Simulation summary

monoclinic BaIn2O4 in P2_1/m, no. 11
functional: DFT (r2SCAN)
average distance between Ba and its 7 nearest neighbours: 2.783 Å